Relaxed structures from a DFT study of Y on Al's site at the perfect basal screw dislocation in AlN (P63mc)

They can include metastable forms and reference structures, such as a clean host or a free molecule. Learned potentials proposed many of the starting structures, and made any amorphous part.

The defect in the dipole's cell (Al287N288Y), relaxed in r2SCAN:
576
Lattice="16.2484 -14.9327 1.5532 16.1962 14.9327 -1.5536 0 0 12.4276" pbc="T T T"
N 22.725 7.173 -0.644
Al 10.13 7.77 -0.602
Al 20.932 7.769 -0.474
N 20.938 9.667 -0.452
N 20.929 4.7 -0.375
Al 11.942 5.283 -0.389
N 11.927 7.18 -0.441
N 17.33 7.178 -0.366
Al 15.535 7.764 -0.36
N 15.538 9.658 -0.359
Al 11.945 10.226 -0.45
Al 17.331 10.252 -0.353
N 15.539 4.686 -0.283
Al 17.331 5.283 -0.295
N 17.33 12.148 -0.282
Al 15.537 12.736 -0.257
N 11.927 2.192 -0.166
Al 20.901 2.801 -0.242
N 17.318 2.197 -0.129
Al 15.529 2.79 -0.137
N 15.548 -0.297 0.108
N 20.883 -0.314 0.115
Al 17.33 0.297 0.072
Al 11.957 0.29 0.157
Al 22.648 0.291 0.162
N 3.777 2.202 0.187
Al 29.057 2.788 0.217
Al 15.552 -2.194 0.256
Al 20.933 -2.212 0.339
N 11.961 -2.795 0.357
N 10.199 -0.306 0.353
N 25.396 2.146 0.448
N 22.71 -2.83 0.514
Al 10.176 -2.191 0.507
Al 7.443 2.79 0.517
N 10.163 -5.265 0.633
Al 22.742 -4.707 0.583
N 7.44 4.686 0.577
Al 25.438 5.299 0.626
N 26.381 -5.257 0.928
Al 6.535 -4.668 0.938
Al 9.225 5.275 0.948
N 9.213 7.175 0.933
Al 23.638 7.776 0.883
N 6.523 -2.769 0.966
Al 26.414 -2.245 1
N 26.502 -0.408 1.001
Al 23.648 2.786 1.029
N 23.657 4.685 0.984
N 20.025 7.183 1.096
Al 12.841 7.758 1.122
N 12.848 9.645 1.112
Al 20.028 10.255 1.118
N 28.203 -2.826 1.203
Al 4.733 -2.197 1.178
N 9.178 2.188 1.233
N 12.847 4.689 1.191
Al 20.023 5.289 1.179
N 14.635 7.172 1.194
Al 18.23 7.769 1.179
N 18.233 9.664 1.191
Al 14.638 10.246 1.195
Al 6.483 0.326 1.308
N 18.233 4.692 1.265
Al 14.641 5.277 1.255
N 14.64 12.142 1.28
Al 18.23 12.739 1.28
N 4.723 -0.3 1.38
N 31.789 -0.298 1.45
Al 28.197 0.267 1.372
N 14.626 2.196 1.433
N 20.005 2.195 1.361
Al 12.838 2.794 1.373
Al 18.219 2.794 1.402
Al 1.126 0.3 1.471
Al 14.647 0.295 1.647
Al 19.998 0.298 1.638
N 14.652 -12.737 1.691
Al 18.244 -12.136 1.707
N 12.87 -0.301 1.726
N 18.222 -0.299 1.652
N 18.256 -10.238 1.846
N 14.656 -2.787 1.828
Al 18.24 -2.198 1.815
N 23.446 -0.381 1.78
N 28.127 2.183 1.761
Al 4.684 2.807 1.782
N 12.873 -10.248 1.942
Al 14.665 -9.653 1.865
Al 20.047 -9.644 1.928
N 14.656 -7.756 1.921
Al 18.251 -7.165 1.928
N 18.249 -5.271 1.912
Al 14.657 -4.682 1.915
N 20.031 -2.793 1.902
Al 12.864 -2.197 1.882
Al 9.222 0.275 1.899
N 6.439 2.179 1.938
N 20.045 -7.753 2.01
Al 12.864 -7.16 1.996
N 12.865 -5.27 2.002
Al 20.045 -4.689 1.973
Al 26.387 2.897 1.959
N 9.237 -2.776 2.105
Al 23.598 -2.229 2.08
N 26.39 4.756 2.125
Al 6.505 5.272 2.118
N 9.235 -7.742 2.183
Al 23.67 -7.164 2.224
N 23.676 -5.255 2.18
Al 9.248 -4.676 2.203
N 7.452 -5.257 2.467
Al 25.465 -4.646 2.465
Al 7.455 -2.187 2.508
N 10.156 4.685 2.548
Al 22.726 5.288 2.548
N 22.726 7.183 2.459
Al 10.131 7.77 2.499
N 25.442 -2.706 2.558
Al 20.933 7.773 2.632
N 3.824 -2.783 2.731
N 7.503 -0.292 2.716
N 22.696 2.169 2.734
N 20.934 4.699 2.731
Al 11.942 5.283 2.718
N 11.926 7.179 2.667
N 17.33 7.178 2.74
Al 15.535 7.765 2.747
N 15.539 9.659 2.747
N 20.937 9.669 2.655
Al 11.944 10.233 2.657
Al 29.094 -2.205 2.786
Y 25.356 0.298 2.774
Al 10.152 2.798 2.774
N 15.54 4.687 2.824
Al 17.332 5.283 2.812
Al 17.332 10.253 2.754
N 17.33 12.149 2.825
N 29.091 -0.302 2.947
N 11.927 2.191 2.94
Al 20.915 2.804 2.873
Al 15.538 12.738 2.851
N 2.031 -0.295 2.997
Al 3.811 0.31 2.981
Al 30.876 0.294 3.018
N 17.319 2.198 2.979
Al 15.529 2.79 2.97
N 17.344 -12.734 3.237
N 15.55 -0.295 3.219
Al 17.332 0.299 3.187
Al 15.556 -12.14 3.259
N 20.858 -0.312 3.26
Al 11.956 0.29 3.264
Al 22.585 0.308 3.261
N 3.776 2.201 3.293
Al 29.06 2.798 3.324
N 15.564 -10.243 3.404
Al 17.355 -9.648 3.407
N 17.345 -2.784 3.381
Al 15.553 -2.193 3.365
N 20.957 -10.228 3.48
Al 11.982 -9.621 3.517
N 17.351 -7.753 3.475
Al 15.557 -7.165 3.474
N 15.557 -5.27 3.47
N 20.954 -5.273 3.548
Al 17.35 -4.681 3.457
N 11.961 -2.797 3.464
Al 20.924 -2.21 3.461
N 10.199 -0.308 3.459
N 11.962 -7.734 3.56
Al 20.955 -7.17 3.577
Al 11.958 -4.69 3.565
Al 10.176 -2.193 3.613
N 25.438 2.447 3.567
Al 7.442 2.79 3.622
N 22.751 -7.76 3.75
Al 10.155 -7.17 3.728
N 10.161 -5.269 3.741
Al 22.744 -4.68 3.709
N 22.717 -2.783 3.664
N 7.44 4.687 3.682
Al 25.446 5.256 3.752
N 26.384 -5.258 4.025
Al 6.535 -4.67 4.047
N 9.214 7.176 4.037
Al 23.645 7.765 3.993
N 6.523 -2.77 4.073
N 23.635 4.728 4.101
Al 9.225 5.275 4.053
Al 26.439 -2.197 4.216
Al 23.667 2.836 4.176
N 20.026 7.185 4.202
Al 12.84 7.761 4.229
N 12.846 9.65 4.218
Al 20.027 10.255 4.225
N 28.21 -2.815 4.316
Al 4.734 -2.198 4.285
N 9.177 2.188 4.339
N 12.848 4.687 4.297
Al 20.026 5.291 4.287
N 14.635 7.173 4.3
Al 18.231 7.769 4.286
N 18.234 9.664 4.298
Al 14.639 10.246 4.303
Al 6.483 0.325 4.415
N 18.234 4.696 4.372
Al 14.64 5.279 4.361
N 14.646 12.14 4.39
Al 18.231 12.739 4.387
N 26.546 -0.351 4.537
N 4.723 -0.301 4.486
N 14.626 2.196 4.54
N 20.004 2.204 4.47
Al 12.838 2.793 4.479
Al 18.218 2.799 4.509
N 31.787 -0.295 4.554
Al 1.126 0.301 4.575
Al 28.244 0.304 4.575
N 14.651 -12.737 4.795
Al 18.244 -12.135 4.813
N 12.87 -0.302 4.833
N 18.227 -0.295 4.771
Al 14.647 0.295 4.755
Al 20 0.314 4.778
N 14.656 -2.786 4.936
Al 18.24 -2.195 4.928
N 23.755 -0.279 4.94
N 28.171 2.211 4.88
Al 4.684 2.806 4.888
N 12.871 -10.236 5.045
N 18.257 -10.237 4.952
Al 14.666 -9.649 4.974
Al 20.048 -9.642 5.034
N 14.659 -7.753 5.029
Al 18.252 -7.164 5.035
N 18.251 -5.27 5.019
Al 14.658 -4.68 5.023
N 20.029 -2.788 5.02
Al 12.864 -2.199 4.989
Al 9.222 0.274 5.005
N 6.438 2.178 5.044
N 20.047 -7.749 5.116
Al 12.867 -7.156 5.107
N 12.866 -5.267 5.113
Al 20.045 -4.684 5.085
Al 26.4 2.859 5.1
N 9.237 -2.777 5.212
Al 23.683 -2.192 5.21
Al 6.505 5.269 5.224
N 9.24 -7.761 5.298
Al 23.667 -7.171 5.329
N 23.673 -5.269 5.285
Al 9.248 -4.678 5.31
N 26.391 4.738 5.287
N 7.453 -5.262 5.575
Al 25.466 -4.687 5.571
Al 7.455 -2.187 5.615
N 22.724 7.189 5.577
Al 10.134 7.759 5.609
N 25.449 -2.794 5.676
N 10.156 4.684 5.654
Al 22.723 5.294 5.664
Al 20.931 7.774 5.74
N 3.825 -2.782 5.838
N 7.502 -0.291 5.823
N 22.676 2.19 5.827
N 20.931 4.708 5.844
Al 11.943 5.28 5.824
N 11.93 7.174 5.773
N 17.33 7.179 5.847
N 20.937 9.671 5.762
Al 11.938 10.238 5.762
Al 29.107 -2.195 5.902
Al 10.151 2.798 5.88
N 15.54 4.688 5.93
Al 17.331 5.284 5.919
Al 15.535 7.765 5.853
N 15.54 9.658 5.855
Al 17.332 10.252 5.861
N 17.333 12.147 5.933
Al 25.5 0.29 5.968
N 11.926 2.191 6.047
Al 20.912 2.81 5.982
Al 15.542 12.737 5.96
N 2.031 -0.295 6.103
N 29.15 -0.302 6.096
Al 3.812 0.31 6.087
Al 30.908 0.3 6.143
N 17.317 2.2 6.085
Al 15.528 2.792 6.076
N 17.346 -12.733 6.343
N 15.55 -0.295 6.327
Al 17.331 0.302 6.298
Al 15.559 -12.139 6.364
N 20.953 -0.298 6.352
Al 11.955 0.289 6.37
Al 22.721 0.327 6.376
N 3.777 2.2 6.4
Al 29.081 2.801 6.438
N 15.565 -10.242 6.51
Al 17.356 -9.648 6.513
N 17.343 -2.785 6.489
Al 15.552 -2.193 6.474
N 20.956 -10.229 6.586
Al 11.979 -9.631 6.636
N 17.353 -7.753 6.582
Al 15.559 -7.164 6.582
N 15.558 -5.27 6.577
Al 17.35 -4.68 6.565
N 11.96 -2.797 6.572
Al 20.952 -2.199 6.563
N 10.198 -0.308 6.566
N 25.415 2.193 6.62
N 11.962 -7.739 6.669
Al 20.958 -7.168 6.684
N 20.962 -5.269 6.654
Al 11.958 -4.689 6.674
Al 10.175 -2.193 6.72
Al 7.442 2.788 6.729
Al 10.157 -7.171 6.832
N 10.162 -5.269 6.849
Al 22.754 -4.672 6.81
N 22.743 -2.768 6.759
N 7.439 4.683 6.788
N 22.751 -7.765 6.857
Al 25.447 5.294 6.864
N 26.39 -5.278 7.135
N 9.213 7.169 7.145
Al 23.641 7.777 7.104
Al 6.535 -4.67 7.152
N 6.524 -2.771 7.18
N 23.66 4.694 7.202
Al 9.224 5.27 7.161
Al 26.409 -2.194 7.27
Al 23.664 2.795 7.264
N 20.024 7.187 7.31
Al 12.84 7.761 7.333
N 12.845 9.653 7.322
Al 20.028 10.254 7.333
N 28.192 -2.803 7.417
Al 4.734 -2.198 7.392
N 9.178 2.188 7.446
N 12.848 4.686 7.404
Al 20.022 5.294 7.395
N 14.634 7.174 7.407
Al 18.229 7.77 7.394
N 18.234 9.664 7.405
Al 14.638 10.245 7.409
N 26.452 -0.315 7.483
Al 6.484 0.324 7.522
N 18.231 4.695 7.48
Al 14.639 5.279 7.468
N 14.641 12.14 7.494
Al 18.233 12.738 7.495
N 4.723 -0.301 7.592
Al 28.206 0.29 7.65
N 14.624 2.196 7.646
N 19.999 2.199 7.569
Al 12.837 2.792 7.586
Al 18.216 2.797 7.614
N 31.803 -0.298 7.674
Al 1.136 0.301 7.688
N 14.67 -12.732 7.91
Al 18.245 -12.135 7.92
N 12.868 -0.302 7.939
N 18.249 -0.295 7.867
Al 14.644 0.296 7.861
Al 20.034 0.308 7.864
N 14.654 -2.788 8.043
Al 18.249 -2.195 8.03
N 28.157 2.195 7.976
Al 4.684 2.805 7.994
N 18.257 -10.237 8.059
Al 14.671 -9.649 8.083
Al 20.048 -9.643 8.139
N 14.66 -7.754 8.137
Al 18.253 -7.164 8.141
N 18.254 -5.27 8.125
Al 14.656 -4.683 8.13
N 20.04 -2.786 8.116
Al 12.863 -2.198 8.096
N 23.734 -0.291 8.091
Al 9.222 0.274 8.112
N 12.883 -10.237 8.161
N 20.047 -7.751 8.22
Al 12.865 -7.163 8.216
N 12.865 -5.272 8.222
Al 20.049 -4.683 8.189
N 6.439 2.178 8.152
Al 26.379 2.801 8.174
N 9.237 -2.776 8.32
Al 23.678 -2.195 8.326
Al 6.505 5.266 8.33
N 9.236 -7.744 8.411
Al 23.667 -7.174 8.433
N 23.674 -5.272 8.387
Al 9.248 -4.677 8.417
N 26.376 4.687 8.369
N 7.453 -5.256 8.684
Al 25.469 -4.688 8.668
Al 7.456 -2.188 8.722
N 22.726 7.177 8.68
Al 10.134 7.756 8.713
N 25.453 -2.791 8.759
N 10.156 4.683 8.762
Al 22.726 5.278 8.762
Al 20.933 7.771 8.848
N 3.827 -2.783 8.946
N 7.503 -0.292 8.93
N 22.662 2.178 8.924
N 20.93 4.704 8.947
Al 11.944 5.28 8.931
N 11.93 7.174 8.878
N 20.939 9.668 8.87
Al 11.937 10.234 8.868
Al 29.098 -2.202 9.003
Al 25.446 0.266 8.99
Al 10.152 2.797 8.988
N 15.538 4.688 9.037
Al 17.329 5.284 9.025
N 17.329 7.178 8.955
Al 15.535 7.764 8.96
N 15.539 9.657 8.961
Al 17.332 10.252 8.967
N 17.333 12.147 9.039
Al 20.903 2.806 9.083
Al 15.541 12.736 9.064
N 2.039 -0.296 9.213
N 29.118 -0.308 9.176
Al 3.816 0.31 9.196
Al 30.89 0.293 9.242
N 11.927 2.192 9.154
N 17.314 2.198 9.189
Al 15.527 2.791 9.182
N 15.551 -0.296 9.428
Al 17.334 0.299 9.393
N 17.352 -12.733 9.454
Al 15.565 -12.139 9.478
N 20.938 -0.305 9.46
Al 11.955 0.29 9.477
Al 22.701 0.317 9.503
N 3.779 2.201 9.509
Al 29.063 2.789 9.542
N 15.568 -10.242 9.622
Al 17.358 -9.648 9.622
N 17.344 -2.787 9.589
Al 15.553 -2.195 9.577
N 20.956 -10.231 9.692
Al 11.969 -9.65 9.738
N 17.353 -7.754 9.688
Al 15.558 -7.166 9.689
N 15.558 -5.272 9.684
Al 17.351 -4.682 9.669
N 11.96 -2.797 9.679
Al 20.947 -2.206 9.669
N 10.198 -0.307 9.673
N 25.395 2.177 9.717
N 11.953 -7.754 9.777
Al 20.957 -7.173 9.79
N 20.959 -5.276 9.759
Al 11.959 -4.688 9.781
Al 10.175 -2.192 9.827
Al 7.443 2.79 9.837
Al 10.157 -7.164 9.944
Al 22.751 -4.684 9.913
N 22.735 -2.785 9.861
N 7.44 4.687 9.897
N 22.75 -7.769 9.961
N 10.162 -5.266 9.958
Al 25.443 5.269 9.959
N 26.388 -5.281 10.238
Al 23.642 7.768 10.207
Al 6.535 -4.668 10.261
N 6.524 -2.77 10.289
N 23.655 4.684 10.306
Al 9.227 5.272 10.27
N 9.217 7.173 10.255
Al 26.4 -2.215 10.353
Al 23.648 2.787 10.357
N 20.024 7.184 10.417
Al 12.84 7.758 10.44
N 12.845 9.647 10.428
Al 20.028 10.254 10.44
N 28.188 -2.808 10.523
Al 4.734 -2.198 10.5
N 26.434 -0.333 10.486
N 12.847 4.688 10.513
Al 20.021 5.291 10.5
N 14.635 7.173 10.515
Al 18.229 7.769 10.5
N 18.233 9.664 10.512
Al 14.638 10.243 10.515
Al 6.484 0.326 10.629
N 9.178 2.189 10.554
N 18.23 4.694 10.586
Al 14.64 5.278 10.576
N 14.644 12.136 10.599
Al 18.231 12.738 10.601
N 4.725 -0.301 10.702
Al 28.185 0.271 10.738
N 19.992 2.198 10.673
Al 12.838 2.793 10.694
Al 18.212 2.797 10.719
N 31.801 -0.299 10.769
Al 1.133 0.3 10.79
N 14.626 2.196 10.753
N 14.658 -12.737 11.014
Al 18.247 -12.135 11.029
N 12.87 -0.301 11.046
N 18.228 -0.299 10.967
Al 14.647 0.295 10.965
Al 20.006 0.304 10.958
N 14.655 -2.789 11.148
Al 18.243 -2.198 11.133
N 28.14 2.179 11.082
Al 4.685 2.807 11.103
N 18.258 -10.238 11.167
Al 14.664 -9.653 11.189
Al 20.049 -9.645 11.246
N 14.656 -7.757 11.243
Al 18.252 -7.167 11.248
N 18.25 -5.273 11.231
Al 14.656 -4.684 11.236
N 20.029 -2.798 11.216
Al 12.864 -2.196 11.202
N 23.71 -0.31 11.191
Al 9.223 0.275 11.22
N 12.872 -10.248 11.267
N 20.046 -7.754 11.327
Al 12.861 -7.169 11.321
N 12.864 -5.276 11.327
Al 20.045 -4.691 11.293
N 6.439 2.179 11.259
Al 26.363 2.78 11.285
N 9.236 -2.774 11.427
Al 23.662 -2.215 11.428
Al 6.506 5.27 11.441
N 9.24 -7.762 11.513
Al 23.667 -7.184 11.538
N 23.671 -5.289 11.489
Al 9.247 -4.673 11.523
N 26.366 4.67 11.473
N 7.454 -5.262 11.79
Al 25.461 -4.699 11.768
N 25.44 -2.808 11.847
Al 7.455 -2.185 11.829
N 10.156 4.684 11.87
Al 22.724 5.274 11.868
N 7.504 -0.29 12.038
Al 25.443 0.212 12.012
N 22.658 2.171 12.027
N 3.825 -2.783 12.053
Al 29.1 -2.208 12.106
Al 10.152 2.798 12.095
N 2.033 -0.296 12.319
N 29.138 -0.313 12.254
Al 3.812 0.311 12.303
Al 30.897 0.294 12.337
N 17.347 -12.734 12.559
Al 15.559 -12.14 12.581
N 15.565 -10.244 12.726
Al 17.356 -9.649 12.728
N 17.344 -2.787 12.697
N 20.957 -10.228 12.801
Al 11.962 -9.655 12.844
N 17.352 -7.755 12.795
Al 15.557 -7.167 12.795
N 15.557 -5.272 12.79
Al 17.35 -4.683 12.775
N 11.95 -7.758 12.884
Al 20.952 -7.178 12.898
N 20.948 -5.287 12.866
Al 11.959 -4.685 12.885
Al 10.156 -7.16 13.044
N 22.752 -7.761 13.074
